DFT results

hybrid DFT (HSE06) predicts that Y3NbO7 (P-1) has a computed band gap of 4.5 eV.
hybrid DFT (HSE06) gives Rb2MnTiS4 (Fddd, orthorhombic) a computed band gap of 2.2 eV.